Simulation summary

La2O7Pb4(001) surface (space group P-1, triclinic) by DFT-r2SCAN => surface energy 0.05 J/m2
Pt3Ti5(0001) surface (space group P63/mcm, hexagonal) by DFT-PBEsol => surface energy 2.07 J/m2
K2TiTeO6 (space group Fm-3m), (210) surface by DFT-r2SCAN => surface energy 0.99 J/m2
Cs4GeTe4(110) surface (space group P-43n, cubic) by r²SCAN+rVV10 => surface energy 0.34 J/m2
LiMnIr6 (space group Fm-3m), (331) surface by DFT-r2SCAN => surface energy 2.37 J/m2
I2MgSb2(0001) surface (space group R3m, rhombohedral) by r²SCAN+rVV10 => surface energy 0.11 J/m2
InAlP2 (space group I-42d), (110) surface by r²SCAN+rVV10 => surface energy 1.00 J/m2
NdBiBr (space group P4/nmm), (210) surface by r²SCAN+rVV10 => surface energy 0.45 J/m2
rhombohedral GeSe(01-12) surface by r²SCAN+rVV10 => surface energy 0.39 J/m2
KN2Ta(101) surface (space group I-42d, tetragonal) by DFT-r2SCAN => surface energy 1.61 J/m2
Al4Co2O9(0001) surface (space group P-3c1, trigonal), spin-unpolarized by DFT-r2SCAN => surface energy 1.80 J/m2
B2CaO6Sn(01-12) surface (space group R-3, rhombohedral) by DFT-r2SCAN => surface energy 0.94 J/m2
As5CaCo4GeNaTi2W2(001) surface (space group Pm, monoclinic) by DFT-r2SCAN => surface energy 0.80 J/m2
SnTe3 (space group P4/mmm), (210) surface by r²SCAN+rVV10 => surface energy 0.33 J/m2
In4MgSe7(20-1) surface (space group P21, monoclinic) by DFT-r2SCAN => surface energy 0.33 J/m2
SnBi2Sb2 (space group P-3m1), (01-15) surface by DFT-r2SCAN => surface energy 0.30 J/m2